First-principles data

We ran B2GP-PLYP-D3(BJ)//ωB97X-D3(BJ) on the gas-phase dissociative ionization e⁻ + ZnCl(NH2) → Zn(NH2)⁺ + Cl + 2 e⁻ (remark: not checked against measurements) and found that its 0 K thermochemical limit for the reaction is 12.48 eV.
When the reaction MoCl$_{3}$I(g) + e⁻ → MoCl$_{3}$⁺(g) + I⁻(g) + e⁻ is calculated with ωB97M-V//ωB97X-D3(BJ) (remark: not checked against measurements), the 0 K thermochemical limit for the reaction is 8.10 eV.